DFT results

α-Ga2O3 (R-3c) with W at 6.25% of the Ga positions and a dopant density of 2.6 × 10²¹ /cm³, neutral dopants on a regular lattice, r2SCAN cell of the dopant-free crystal, SOC off; HSE06 on r²SCAN geometries (remark: not checked against measurements); minority-channel W d-level centroid in the conduction band, E − E_VBM 7.48 eV; E_min − E_VBM of the minority-spin W d level in the conduction band 7.30 eV; upper band edge of the W d level (minority spin) in the CB above the VB edge 7.73 eV; electron occupancy of the spin-down (minority) W d level in the conduction band 0.0 %; W weight of the minority-spin W d level in the CB 67 %
Ge(100) (2×1) surface with two H per dimer, one on each dimer atom, reaction Ge-H* + ZnEt2 → Ge-Et* + ZnHEt (ligand's swap with surface hydrogen), 1.28 nm² supercell; rev-vdW-DF2//r²SCAN+rVV10 (remark: not checked against measurements); forward reaction barrier from the adsorbed state 1.31 eV; E_TS − E(separated reactants) 0.85 eV; barrier for the back reaction of the adsorbed products 1.45 eV; overall energy barrier including desorption (largest rise from any state to a later one) 1.31 eV
TiN(111)/o-Hf0.5Zr0.5O2/TiN(111) heterostructure with extra O at an areal density of 5.6 nm⁻², Ti atom (bonded to 3 N at 1.99 to 2.08 Å, 2 O at 2.17 to 2.27 Å and 1 Cl at 2.45 Å; bonded to the added Cl; in the electrode's outer plane that the polarization points towards) at interstitial Cl (1.5 Å into the orthorhombic Hf0.5Zr0.5O2 from the electrode's outer plane that the polarization points towards) in a stack; LAK ΔSCF on r²SCAN geometries (remark: atoms' shifts narrowly missed their lab check; one small model of the interface; the oxide has a head-to-head domain wall; includes a wider rearrangement of the stack; atoms move off their sites); E_B(Ti 2p, with defect) − E_B(Ti 2p, same atom without defect) -0.34 eV
Mo2C (molybdenum hemicarbide) [Pbcn, orthorhombic], vacancy-mediated iron diffusion, substituting for Mo, with an Mo vacancy partner, cell setting a < c < b; optB86b-vdW on r²SCAN geometries (remark: the same calculation in r2SCAN missed its lab check); activation energy for diffusion with a frozen-in vacancy concentration 2.23 eV
CH3OH* → CH3O* + H* on Ru(10-15) precovered with 2.2 tmm nm⁻², 1.35 nm² cell, tmm: trimethylenemethane; harmonic transition-state theory on RPBE//rev-vdW-DF2 (remark: the layer has a lower arrangement that the search missed; counts from the reactant's rearranged layer; the top may be too high, as its layer is in a higher form than the reactant's; the search may have missed a lower arrangement of the layer; any barrier to entering the layer is left out); log10(reaction probability per collision from the gas) at 300 °C, site blocking by the layer ignored -4.1
Ir interstitial in a-GeS2, q = +1, mean over supercells; r²SCAN+rVV10 on r²SCAN geometries (remark: not checked against measurements; a learned potential made the glass; the guest binds to a flaw of the glass in some cells; a lower path may be missing); barrier to diffuse 10 Å from its lowest-energy site 2.87 eV
amorphous In-Ga-Zn-O (In:Ga:Zn = 1:2:1), O atom (bonded to 2 Ga and 1 Zn; 3.21 Å from the defect) at an O vacancy holding two H (charge +2; as one H on metal and a hydroxyl; the missing O was bonded to 2 Ga and 1 Zn; nearest metals Ga at 1.6 Å, Zn at 2.7 Å, Ga at 2.8 Å, Ga at 2.8 Å and Ga at 3.1 Å); LAK on r²SCAN geometries (remark: such values missed their lab check; a learned potential made the glass); ¹⁷O quadrupolar coupling constant C_Q 5.24 MHz
Ir (iridium) [Fm-3m, cubic], substitutional scandium; optB86b-vdW on r²SCAN geometries (remark: not checked against measurements); dissolution energy of Sc, referenced to bulk Sc -2.40 eV
diffusion of the pair of substitutional Mg and a vacancy on Si sites along the (011) twin boundary in C54 TiSi2, cell setting with a < b < c; DFT (PBEsol) (remark: not checked against measurements); segregation energy of the defect from the TiSi2 lattice interior (negative = trapped at the boundary) -0.86 eV
amorphous In-Ga-Zn-O (In:Ga:Zn = 1:3:6), Zn atom (bonded to 4 O; 3.60 Å from the defect) at an O vacancy holding one H (charge -1; as H on metal; the missing O was bonded to 4 Zn; nearest metals Zn at 1.6 Å, Zn at 1.8 Å, Zn at 1.8 Å, Zn at 2.3 Å and Zn at 3.1 Å); r2SCAN meta-GGA (remark: such values missed their lab check; a learned potential made the glass; metals trap two of the electrons, and in HSE06 such forms are almost never as stable as charge +1; the sign means little, as η is near 1); C_Q(⁶⁷Zn) -27.1 MHz; EFG asymmetry parameter η 0.91
N substituting for O near the a-HfO2/a-InGa3Zn2O8 interface, distance to interface 1 = 1.1 Å, in a-HfO2, Hf coordination number 3; HISS (remark: one site in one model; includes a wider rearrangement of the stack; not converged with the cell's size; the same calculation in HSE06 missed its lab check); Fermi level above the amorphous InGa3Zn2O8 VBM at which charge states +5 and +4 have equal formation energy 2.50 eV; Fermi level above the amorphous InGa3Zn2O8 VBM at which charge states +4 and -1 have equal formation energy 3.09 eV
monolayer HfOI2 in the NbOI2 structure, with the ferroelectric distortion removed, ferroelectric-phase lattice kept; DFT-LDA (remark: not checked against measurements; it has no polar well); energy difference ΔE (this structure minus the polar one) 0.0 meV per 8-atom cell